DFT results

aqueous-phase reaction of Zn(OH)(OGa(OH)₂(H₂O))(H₂O)₂ with HF to give GaF(OH)₂(H₂O) and Zn(OH)₂(H₂O)₂, purely implicit solvation in pure water, undissociated molecules at 1 M | DLPNO-CCSD(T)/CBS//B3LYP-D4 plus ωB97M-V/SMD solvation (remark: checked against only a few measurements; the continuum hydrates HF too weakly) | free-energy change ΔG from reactants to products at 25 °C 21.6 kJ mol⁻¹
amorphous form of Ga₂O₃, O atom (bonded to 3 Ga; 2.40 Å from the defect) at an O vacancy (charge 0; the missing O was bonded to 4 Ga; nearest metals Ga at 1.4 Å, Ga at 2.0 Å, Ga at 2.1 Å, Ga at 2.2 Å and Ga at 3.4 Å) | LAK on r2SCAN geometries (remark: such values missed their lab check; a learned potential made the glass) | ¹⁷O quadrupole coupling constant (C_Q) 4.50 MHz
nitrided SiO₂ film on the polar 4H-SiC surfaces, Si atom (bonded to 2 O at 1.56 to 1.61 Å, 1 H at 1.65 Å and 1 N at 1.66 Å; 3.0 Å from the defect's centre; 1.4 Å into the amorphous SiO2 from the interface at the Si face (0001) of 4H-SiC) at an O vacancy (charge +2; 2.0 Å into the amorphous SiO2 from the interface at the Si face (0001) of 4H-SiC) in a stack | HSE06 hybrid DFT (remark: one small model of the interface; atoms move off their sites) | q_IAO(Si) in the ground state 1.64 e
w-GaN:In with In at 25% of cation sites, zero stress, one Ga₃₆In₁₂N₄₈ special quasirandom structure (SQS) | HSE06 hybrid DFT (remark: not checked against measurements) | electromechanical coupling coefficient k_t² 2.3 %
amorphous Al₂O₃ surface with an OH density of 7.2 nm⁻², reaction C4H12NSi* + H2 → C4H13NSi + H* at a full inhibitor layer of bis(dimethylamino)dimethylsilane (bound by SiMe2(NMe2)2 + H* → SiC4H12N* + C2H7N; 1.8 per nm²), surface cell area 1.11 nm² | r2SCAN+rVV10 (remark: one patch of a glass that a learned potential made; the slab has a lower form) | Si–H separation at the saddle point for the bond that forms 1.76 Å | H–O separation at the saddle point for the bond that forms 1.08 Å | interatomic H–H distance at the TS for a bond that breaks 1.19 Å | d_TS(Si–O) of the bond cleaved in the reaction 1.80 Å | minimum possible magnitude of the transition state's imaginary frequency 691 cm-1
orthorhombic Hf₀.₅Zr₀.₅O₂(100)/amorphous SiO₂ stack, O atom (bonded to 1 Si at 1.65 Å, 1 Hf at 2.22 Å and 1 Zr at 2.30 Å; 3.8 Å from the defect's centre; at the interface) at an O vacancy (charge +2; 0.4 Å into the orthorhombic Hf0.5Zr0.5O2 from the interface) in a stack | PBEsol ΔSCF on HSE06 geometries (remark: atoms' shifts narrowly missed their lab check; one small model of the interface; the alloy is an ordered stand-in; atoms move off their sites) | core-level O 1s binding-energy shift (relative to the mean line inside the orthorhombic Hf0.5Zr0.5O2 without the defect) 0.70 eV | initial-state part of the O 1s shift (relative to the mean line inside the orthorhombic Hf0.5Zr0.5O2 without the defect) 0.14 eV | O 1s core-level shift due to final-state effects, taking as reference the mean line inside the defect-free orthorhombic Hf₀.₅Zr₀.₅O₂ film 0.56 eV
the aqueous equilibrium [MoO2F3(H2O)]⁻ + HF ⇌ [MoOF4(OH)]⁻ + H2O | DLPNO-CCSD(T)/CBS//B3LYP-D4 plus ωB97M-V/SMD solvation with no outer waters (remark: not checked against measurements, and ωB97M-V/SMD's mean absolute error on binding constants is 8.1 log units) | log10 equilibrium constant (25 °C) -7.8
TiRuGe (Ima2), r2SCAN structure, axes c < a < b | PBEsol + Boltzmann transport with a constant relaxation time (remark: the same calculation in r2SCAN missed its lab check on Hall coefficients for a constant mean free path; so anisotropic that a polycrystal's value can lie far from the mean) | ordinary Hall coefficient R_0 at 295 K in a weak field parallel to a (negative for electron-like carriers) -8.20 ×10⁻¹⁰ m³/C | ordinary R_H at 295 K (H ∥ b, low-field limit, negative if electron-like) 8.99 ×10⁻¹⁰ m³/C | normal Hall coefficient at 295 K in a weak magnetic field parallel to c (negative for n-type conduction) -6.81 ×10⁻¹⁰ m³/C | ordinary Hall coefficient R_0 in the weak-field limit at 295 K, averaged over directions (negative for electron-like carriers) -2.01 ×10⁻¹⁰ m³/C
polar orthorhombic (Pca21) Hf₀.₅Zr₀.₅O₂ with Sc on 12.5% of the cation sites and Nb on 12.5% of the cation sites, zero stress, single Hf₁₂Zr₁₂Sc₄Nb₄O₆₄ SQS, single domain, axis 1 ∥ long axis, axis 3 ∥ P (fluorite reference) | DFT (PBEsol) (remark: not checked against measurements) | piezoelectric tensor component e33 -1.48 C/m2 | piezoelectric tensor component e31 -2.04 C/m2 | piezoelectric tensor component e32 -1.78 C/m2 | piezoelectric tensor component e15 -0.37 C/m2 | piezoelectric tensor component e24 0.75 C/m2
Cd-doped polar orthorhombic Hf₀.₅Zr₀.₅O₂ (Pca2₁) with Cd on 6.25% of cation sites and charge-compensating vacancies on 3.12% of O sites, zero stress, one Hf₁₅Zr₁₅Cd₂O₆₂ special quasirandom structure (SQS) | DFT (PBEsol) | mean static relative permittivity at constant strain 23.8 | static dielectric constant along the long a axis at fixed strain 21.3 | ε_22(0), electronic plus ionic, at fixed strain 24.9 | ε_33^S (static, polar axis c) 25.1
copper (Fm3̄m, cubic), [111] compression with full transverse and shear relaxation | r2SCAN meta-GGA | (V − V_0)/V_0 at 0.8% strain in compression -0.4 % | (V − V_0)/V_0 at 2% strain in compression -0.9 % | (V − V_0)/V_0 at 4% strain in compression -1.6 % | (V − V_0)/V_0 at 6% strain in compression -2.1 % | (V − V_0)/V_0 at 8% strain in compression -2.4 % | (V − V_0)/V_0 at 10% strain in compression -2.3 %
MoF₆* on m-HfO₂(001) fluorinated with 7.6 bridging F per nm², coverage 0.95 per nm², reacted: split into MoF5 (on Hf and O) and F (on Hf), 1 Mo-F bond opened | RPBE-D3//r2SCAN+rVV10 (remark: not checked against measurements; one of several forms of this termination; the surface is metastable, as it has a lower form; other products may be lower) | energy of reactive adsorption from the gas phase, negative for exothermic adsorption -1.19 eV
B-Ta2O5 (C2/c), interstitial Ru | HSE06 hybrid DFT (remark: a lower state may be missing; a further charge may be stable; this method missed its lab check) | lower limit of the stable charge states 0.00 e
clean, distorted cubic TaN(100) surface, surface Ta atom (bonded to 5 N, and to O of the adsorbate; 0.6 Å below the adsorbate-free surface's top heavy atom; one of 2 alike) beside reacted EtCOOH (split into C3H5O2 (on Ta) and H (on Ta)), adsorbate coverage of 0.65 per nm² | r2SCAN ΔSCF on r2SCAN+rVV10 geometries (remark: its lab check passed, but had no case like this; the thin slab distorts; the surface is metastable, as it has a lower form; the slab is probably too thin, so it may be 0.4 eV off; its calibration, in a metal, may not carry over; other products may be lower) | tantalum 4f7/2 electron binding energy below the Fermi level after calibration against a single experimental peak 23.94 eV
rearranged form of amorphous SiO2 with OH, recoil ejection of OH from the surface, single 7.304 eV recoil event, entire OH fragment knocked perpendicularly away from the surface, initially held by 1 O–Si bond with its O atom 0.31 Å lower than the highest atom, lateral cell area 1.45 nm², 0 K | r2SCAN molecular dynamics (remark: a learned potential made the glass) | E_k of OH normal to the surface (t = 6.19 fs) 5.46 eV | E_k of OH normal to the surface (t = 13.68 fs) 3.17 eV | E_k of OH normal to the surface (t = 22.63 fs) 1.68 eV | E_k of OH normal to the surface (t = 36.13 fs) 0.91 eV | E_k of OH normal to the surface (t = 54.13 fs) 0.59 eV
gaseous PtMe3⁺, cation of: trimethylplatinum | ωB97M-V//ωB97X-D3(BJ) | ground-state spin multiplicity (2S + 1) 1
amorphous Hf2Si2O5N2, reaction Hf-N + NH3 → Hf-NH2 + H-N of one molecule with one Hf-N bond, at one 2.01 Å bond picked for a low transition state and for a low product, with the attacked Hf bonded to 4 O and 2 N, and the leaving N to 2 Si and 1 Hf at angles of 121° and 138° to the bond | r2SCAN+rVV10 (remark: barely checked against measurements; a learned potential made the glass; other bonds change too; probably about 0.2 eV too low, to judge by coupled cluster on molecules; the search is unsure in glasses with a metal; the attacked bond doesn't fully break; a higher saddle may lie on the way) | E(TS) − E(free molecule) − E(empty glass) -0.31 eV
O vacancy near the interface of Hf₀.₅Zr₀.₅O₂/SiO₂ on the (001) surface of Si, 0.8 Å into the amorphous SiO2 from interface 3, the second interface of SiO2 with Hf0.5Zr0.5O2, at a site bonded to 1 Hf + 1 Si + 1 Zr | HSE06 hybrid DFT (remark: one site in one model) | total spin moment in charge state +1 1 Bohr magnetons | shortest distance between neighbouring atoms across the vacancy, Hf-Zr, charge state +1 3.20 Å | highest Hirshfeld atomic spin density, on Hf, q = +1 0.42 Bohr magnetons
reaction Sc(MeCp)* + H* → Sc* + MeCpH* on Al/Sc-terminated Al3Sc(111), MeCpH: 1-methylcyclopentadiene | RPBE//rev-vdW-DF2 (remark: this method puts whole depositions too far uphill) | surface reaction energy ΔE, each adsorbate in its own cell 2.47 eV
midpoint geometry between the AbA-BcB and AbA-CaC stacking orders of R-type bilayer MoS₂, under -4% biaxial strain, stacking listed bottom to top, anions in uppercase | r2SCAN+rVV10 (remark: not checked against measurements) | total energy relative to the AbA BcB configuration 12.14 meV per unit cell | interlayer spacing d (between the facing atomic planes) 3.264 Å
wurtzite Al0.83Sc0.17N with O on 12.5% of the anion sites and compensating vacancies on 4.17% of the cation sites, stress-free, one quasi-random Al38Sc8N42O6 cell, single domain | r2SCAN meta-GGA (remark: the same calculation in r2SCAN+rVV10 missed its lab check) | piezoelectric strain coefficient d33 14.0 pm/V | piezoelectric strain coefficient d31 -5.4 pm/V | piezoelectric strain coefficient d15 -2.6 pm/V | substrate-clamped piezoelectric response d33,f along c 8.78 pm/V
Al-terminated θ-CuAl2(100) with a flat, clean surface, slab cut with (Al) as the second layer, 1.09 Å beneath the top one, surface area per cell 115 Å² | PBEsol + Boltzmann transport (remark: the same calculation in r2SCAN missed its lab check on pure metals; the bare face reconstructs in this cell) | diffusivity of surface scattering, 1 - p (0 if perfectly specular) 0.465 | thickness-normalized surface resistivity contribution, Δρ·t per surface, thick film, current-direction average 6.57 μΩ cm nm | resistivity increase due to surface scattering times film thickness, per surface, for thick films carrying current along [001] 5.17 μΩ cm nm | resistivity increase due to surface scattering times film thickness, per surface, for thick films carrying current along [010] 7.94 μΩ cm nm | drift-momentum loss fraction 1 − p on electron scattering, as calculated before relaxation (specular = 0) 0.356 | (ρ − ρ_bulk)·d per surface of a thick film in the fully diffuse limit 14.14 μΩ cm nm
zinc blende AlN with O on 12.5% of the anion sites and compensating vacancies on 4.17% of the cation sites, stress-free, Al46N42O6 cell | r2SCAN+rVV10 | mean Bader charge on Al atoms 2.50 e | mean Bader charge on N atoms -2.49 e | mean Bader charge on O atoms -1.74 e
clean ruthenium (0001) surface, reaction Ru(PhEt)(Et-chd) → Ru(PhEt)* + Et-chd* (Ru(PhEt)(Et-chd) = (1-ethyl-1,4-cyclohexadiene)(ethylbenzene)ruthenium) at a full inhibitor layer of trimethoxy(propyl)silane (bound by Si(nPr)(OMe)3 → SiC6H15O3* + ½ H2; 1.9 per nm²), 1.57 nm² supercell, gas pressure 10 Pa | transition-state theory on optB88-vdW//r2SCAN+rVV10 (remark: not checked against measurements; a higher saddle may lie on the way; a spectator ligand has slipped on or left its metal; from a constrained structure, not a true saddle; the inhibitors move aside, over an unknown barrier; with estimated vibrations) | log10 of the reverse rate constant in s⁻¹ at 250 °C -7.4